First-principles data

* Cl4CsGeRb [I4mm, no. 107]: GGA-PBEsol V/N 32 A^3/atom
* Al2C2Ca [P-3m1, no. 164]: r²SCAN V/N 13 A^3/atom
* NaPt2Se3 [R-3m]: HSE V/N 23 A^3/atom
* Cs2Rb2BeAsP [R3m], +0.75% biaxial strain in the (0001) plane: PET-OMat-S (machine-learned potential) V/N 41 A^3/atom
* LuScV2O8 [I-4m2]: HISS V/N 12 A^3/atom
* CdNaO2Tl [C2/m, no. 12]: B3LYP V/N 19 A^3/atom
* Ga2Te3 [I41md, no. 109], biaxial ε∥ = -1.5%, (001) plane: r²SCAN V/N 35 A^3/atom
* Mo2SSe2Te5W2 [Pm, no. 6]: rVV10 (remark: doubtful: it relaxed to a cell whose proportions differ from the given one's by over 8%) V/N 24 A^3/atom
* B4As3N [P-43m]: r²SCAN V/N 12 A^3/atom
* Au2GaLuS4 [I-4, no. 82]: r2SCAN+D4 V/N 23 A^3/atom
* AlAuSe2 [I-42d, no. 122]: PBEsol+D4 V/N 23 A^3/atom
* TiNi2In [Fm-3m]: GGA-PBEsol V/N 14 A^3/atom
* GaAlN2 [P4/mmm], at 12 GPa: optB88-vdW V/N 9 A^3/atom
* NaPS [P21/m, no. 11]: SCAN V/N 22 A^3/atom
* CaO6Pb2Pt [Cmmm, no. 65], ε_[100] = +3%, uniaxial: HSE V/N 14 A^3/atom
* Ir4Mg3Zr [P4/mmm, no. 123]: GGA-PBEsol V/N 15 A^3/atom